DFT results

Q: What does GGA-PBEsol give for TiNbMo2 [P2/m]?
A: The average Ti-site bond length (8 nearest neighbors) is 2.740 Å.

Task: estimate the r2SCAN+D3(BJ) result for TiS3 [P21/m].
Answer: average Ti-site bond length (8 nearest neighbors) 2.515 Å

Task: estimate the PBE+D3(BJ) result for Re2WTiTe8 [Pm].
Answer: average Ti-site bond length (8 nearest neighbors) 2.785 Å

Q: What does GGA-PBEsol give for Pd2CoNiTi2Si2 [Pm]?
A: The average Ti-site bond length (8 nearest neighbors) is 2.622 Å.